bare, unpassivated (110) RuAl, surface Ru atom (bonded to H, 6 Al and 4 Ru, and to Si of the adsorbate; 0.1 Å above the adsorbate-free surface's top heavy atom) beside reacted SiHCl3 (split into Cl2Si (on Ru), H (on Ru) and Cl (on Al and Ru)), adsorbate coverage of 1.00 per nm² by r²SCAN+rVV10 (remark: other products may be lower) → d_Ru-H 1.75 Å, shortest Ru-Al bond distance 2.58 Å, maximum bond distance r_max(Ru–Al) 2.65 Å, Ru-Ru bond length (min) 2.95 Å, maximum Ru–Ru bond length 3.03 Å, bond length between surface Ru and adsorbate Si 2.30 Å